Simulation summary

formula & space group & case & theory & remark & hole effective mass m$_h$* harmonically averaged over directions [m_e] \\
\hline
BaSrMg4Bi4 & P-3m1 & 1 + 1 superlattice & DFT (PBE) & - & 0.086 \\
monoclinic zirconium tetrabromide & P2/c & - & PBE+D3(BJ) & doubtful & 1.172 \\
Ba2Sr2TeSe3 & P4/mmm & 1 + 1 superlattice & PBE+D3 & - & 0.419 \\
tetragonal ordered ZnS$_{0.5}$Te$_{0.25}$Se$_{0.25}$ & P-4m2 & superlattice with 1/1 periodicity & DFT (PBEsol) & doubtful & 0.269 \\
tetragonal ordered Al$_{0.5}$Ga$_{0.5}$P$_{0.5}$As$_{0.25}$Sb$_{0.25}$ & P-4 & superlattice with 2/2 periodicity & DFT (PBEsol) & - & 0.197 \\
orthorhombic InYAg$_2$Te$_4$ & P222$_1$ & superlattice with 2/2 periodicity & DFT (PBE) & - & 0.500 \\
orthorhombic HfPbN$_2$ & Ima2 & - & r2SCAN meta-GGA & doubtful & 0.877 \\
orthorhombic hafnium silicate & Cmmm & - & r2SCAN meta-GGA & - & 1.717 \\
Sc2InN3 & P3m1 & - & DFT (PBEsol) & doubtful & 0.670 \\
HfZrO4 & Pc & - & vdW-DF-cx & doubtful & 2.916 \\
tetragonal ordered Ba$_{0.5}$Sr$_{0.5}$O$_2$ & P4/mmm & superlattice with 1/1 periodicity & PW91 & - & 2.630 \\
rhombohedral ordered Na$_{0.5}$Li$_{0.5}$Ta$_{0.5}$Nb$_{0.5}$O$_3$ & R3 & superlattice with 1/1 periodicity & r2SCAN meta-GGA & - & 2.850 \\
orthorhombic ordered In$_{0.5}$Al$_{0.5}$Sb$_{0.25}$As$_{0.5}$P$_{0.25}$ & Pmm2 & superlattice with 1/1 periodicity & r2SCAN+D3(BJ) & doubtful & 0.354 \\
trigonal GaIn$_2$P$_3$ & P3m1 & - & DFT (PBEsol) & - & 0.141 \\
trigonal H$_2$CaCdO$_2$Cl$_2$ & P3m1 & superlattice with 2/2 periodicity & r2SCAN+D3(BJ) & doubtful & 2.545 \\
tetragonal HfCeO$_4$ & P4/mmm & superlattice with 1/1 periodicity & revPBE & doubtful & 0.760 \\